{"formula": "indium-doped wurtzite AlN (16.7% of cation sites)", "case": "(0001) film, +2% biaxial strain, one Al40In8N48 SQS", "xc": "r²SCAN+rVV10", "remark": "this method missed its lab check", "thickness coupling coefficient kt² [%]": 9.7}
{"formula": "(B, Gd)-codoped w-AlN with B on 8.33% and Gd on 8.33% of cation sites", "case": "zero stress, one Al40B4Gd4N48 special quasirandom structure (SQS)", "xc": "DFT (PBEsol)", "remark": "the same calculation in r2SCAN+rVV10 missed its lab check", "thickness coupling coefficient kt² [%]": 9.3}
{"formula": "lanthanum-doped wurtzite GaN (4.17% of cation sites)", "case": "zero stress, one Ga46La2N48 special quasirandom structure (SQS)", "xc": "HSE06 hybrid DFT", "remark": "not checked against measurements", "thickness coupling coefficient kt² [%]": 1.9}
{"formula": "yttrium-doped wurtzite Al0.67Sc0.33N (16.7% of cation sites)", "case": "(0001) film, +1% biaxial strain, one Al24Sc16Y8N48 SQS", "xc": "r2SCAN meta-GGA", "remark": "the same calculation in r2SCAN+rVV10 missed its lab check", "thickness coupling coefficient kt² [%]": 29.2}
{"formula": "(Mg, Hf)-codoped w-GaN with Mg on 25% and Hf on 25% of cation sites", "case": "zero stress, one Ga24Mg12Hf12N48 special quasirandom structure (SQS)", "xc": "r2SCAN meta-GGA", "remark": "not checked against measurements", "thickness coupling coefficient kt² [%]": 20.0}
{"formula": "w-Al0.75Sc0.25N with 18.8% Zr and 6.25% compensating vacancies on the cation sublattice", "case": "zero stress, one Al24Sc12Zr9N48 special quasirandom structure (SQS)", "xc": "r²SCAN+rVV10", "remark": "this method missed its lab check", "thickness coupling coefficient kt² [%]": 23.5}
{"formula": "wurtzite AlN with Yb on 16.7% of the cation sites", "case": "stress-free, one quasi-random Al40Yb8N48 cell", "xc": "DFT (PBEsol)", "remark": "the same calculation in r2SCAN+rVV10 missed its lab check", "thickness coupling coefficient kt² [%]": 12.2}
{"formula": "(Ca, Ti)-codoped w-GaN with Ca on 16.7% and Ti on 16.7% of cation sites", "case": "(0001) film, -2% biaxial strain, one Ga32Ca8Ti8N48 SQS", "xc": "r2SCAN meta-GGA", "remark": "not checked against measurements", "thickness coupling coefficient kt² [%]": 1.3}
{"formula": "calcium-doped wurtzite Zn0.67Mg0.33O (4.17% of cation sites)", "case": "zero stress, one Zn30Mg16Ca2O48 special quasirandom structure (SQS)", "xc": "DFT-LDA", "remark": "not checked against measurements", "thickness coupling coefficient kt² [%]": 14.6}
{"formula": "wurtzite Al0.75Sc0.25N with Be on 4.17% of the cation sites and O on 4.17% of the anion sites", "case": "zero stress, one Al34Sc12Be2N46O2 special quasirandom structure (SQS)", "xc": "HSE06 hybrid DFT", "remark": "the same calculation in r2SCAN+rVV10 missed its lab check", "thickness coupling coefficient kt² [%]": 17.6}
{"formula": "ytterbium-doped wurtzite GaN (33.3% of cation sites)", "case": "zero stress, one Ga32Yb16N48 special quasirandom structure (SQS)", "xc": "HSE06 hybrid DFT", "remark": "not checked against measurements", "thickness coupling coefficient kt² [%]": 11.1}
{"formula": "w-ZnO with 4.17% Si and 4.17% compensating vacancies on the cation sublattice", "case": "zero stress, one Zn44Si2O48 special quasirandom structure (SQS)", "xc": "DFT (PBEsol)", "remark": "not checked against measurements", "thickness coupling coefficient kt² [%]": 6.7}